| crystal | case | method | remark | result |
|---|---|---|---|---|
| a-In-Zn-O (cation ratio In:Zn = 1:3) | Zn atom (bonded to 4 O; 3.82 Å from the defect) at interstitial H (charge +1; as a hydroxyl; nearest metals Zn at 2.4 Å, In at 2.5 Å, Zn at 2.5 Å, In at 2.6 Å and Zn at 3.0 Å) | r2SCAN | such values missed their lab check; a learned potential made the glass | quadrupole coupling C_Q of ⁶⁷Zn -15.6 MHz; field-gradient asymmetry η 0.86 |
| a-Ga-Zn-O (cation ratio Ga:Zn = 1:5) | Zn atom (bonded to 4 O; 3.39 Å from the defect) at an O vacancy (charge +2; the missing O was bonded to 4 Zn; nearest metals Zn at 2.1 Å, Zn at 2.4 Å, Zn at 2.5 Å, Zn at 2.5 Å and Zn at 3.0 Å) | LAK on r2SCAN geometries | such values missed their lab check; a learned potential made the glass | quadrupole coupling C_Q of ⁶⁷Zn 35.0 MHz |